When IrBiSe (P213) is calculated with r²SCAN, the E_form is -0.3 eV atom⁻¹.
When MoNi2 (Fd-3m, cubic) (lattice fixed to that of NbNi2) is calculated with r²SCAN, the DOS within ~0.2 eV of EF is 1.222 states/eV per atom, the spin polarization near the Fermi level is -19.00 % and the max. atomic spin moment ms is 0.667 μB.
We ran LDA on Y3CoAl3Si2 (P-62m, hexagonal) and found that its average volume per atom is 18 Å3/atom.
When MgScNO (Pmma, orthorhombic) is calculated with HSE06, the E_form is -2.3 eV atom⁻¹.
We ran MACE-MPA-0 (machine-learned potential) on B3GaP4 (P3m1) and found that its incompressibility is 126 GPa.
We ran HSE06 on ordered Sc0.75Al0.25N (R-3m, rhombohedral) and found that its calculated direct gap Eg,dir is 2.659 eV.
We ran SevenNet-0 (machine-learned potential) on Zn4CdS3Se2 (I4mm, tetragonal) and found that its E_form is -0.5 eV atom⁻¹.
We ran r²SCAN+rVV10 on Ni2CuSn (I4/mmm, tetragonal) ((001) in-plane biaxial strain of +2%) and found that its DOS within ~0.2 eV of EF is 0.581 states/eV per atom, its average Fermi velocity is 5.281 10⁵ m/s, its strain energy Es is 1.503 meV atom⁻¹ and its ⟨σ∥⟩ (tension positive) is 0.640 GPa.